Task: estimate the scalar-relativistic ωB97M-V result for an isolated pair of neutral Ca and Ir atoms (lowest electronic state found, relative to the separate atoms) (remark: not checked against measurements).
Answer: interatomic potential energy U(r) at r = 0.3 Å 8766.7 eV, interatomic potential energy U(r) at r = 0.35 Å 5875.7 eV, interatomic potential energy U(r) at r = 0.4 Å 4042.8 eV, interatomic potential energy U(r) at r = 0.45 Å 2843.1 eV, interatomic potential energy U(r) at r = 0.5 Å 2049.9 eV and interatomic potential energy U(r) at r = 0.6 Å 1137.5 eV

Q: What does HSE06 on r2SCAN geometries give for an In atom (neighbours O at 2.08, 2.09, 2.10 and 2.18 Å; nearest metal Ga at 2.96 Å; 1.67 Å from the defect) with the most spin in its sphere at an O vacancy holding one H (charge 0; as H on metal; the missing O was bonded to 2 In and 2 Ga; nearest metals In at 1.7 Å, Zn at 1.8 Å, Ga at 2.2 Å, Ga at 3.2 Å and Ga at 3.6 Å) in amorphous InGaZnO_x (In/Ga/Zn molar ratio 2/3/1) (remark: a learned potential made the glass; it may ionize in a larger cell; this form is never the stable one in HSE06)?
A: The s contribution to the local spin moment in the PAW sphere is 0.066 electrons, the spin-up minus spin-down p occupancy of the atom's PAW sphere is 0.061 electrons and the nd↑ − nd↓ in the atom's PAW sphere is 0.020 electrons.

Task: estimate the r2SCAN+rVV10 result for the reaction MoCl5 → MoCl4* + Cl* at a full inhibitor layer of bis(dimethylamino)dimethylsilane (bound by SiMe2(NMe2)2 + H* → SiC4H12N* + C2H7N; 2.0 per nm²) on amorphous TiO2 with 4.1 OH per nm² (1.46 nm² cell) (remark: not checked against measurements; one patch of a glass that a learned potential made; the adsorbed precursor is ionized, so this holds only at about one per cell).
Answer: reaction barrier from the adsorbed state 0.27 eV

Task: estimate the LC-ωPBE-D3(BJ)/SMD//B3LYP-D4 with no outer waters result for the aqueous ligand exchange [Ga(H2O)6]³⁺ + C3H5NO2S²⁻ → [Ga(C3H5NO2S)(H2O)3]⁺ + 3 H2O (ligand, in any protonation state: L-cysteinate) (remark: the same calculation in ωB97M-V/SMD missed its lab check; the method's mean absolute error on like measurements is 8.8 log units).
Answer: decadic logarithm of the complexation constant at 25 °C 44.8